- PtNiGe2 (Pmn21), -1% biaxial strain in the (001) plane: PET-OMat-S (machine-learned potential) volume 15.4 Å3/atom